DFT results

r2SCAN+rVV10, an upper bound gives Sc$_7$V$_9$O$_{24}$ (P1) a polar well depth of 135.7 meV atom⁻¹.
r2SCAN, an upper bound gives wurtzite-stannite Cu$_2$CdSiS$_4$ a polar well depth of 249.4 meV atom⁻¹ and a polarization switching barrier of 249.4 meV atom⁻¹.
r2SCAN, an upper bound gives wurtz-stannite Cu$_2$MgSiSe$_4$ a polar well depth of 226.3 meV atom⁻¹.
r2SCAN, an upper bound predicts that ordered Mg$_{0.2}$Zn$_{0.8}$Se (P3m1) has a polar well depth of 139.4 meV atom⁻¹ and a polarization switching barrier of 194.9 meV atom⁻¹.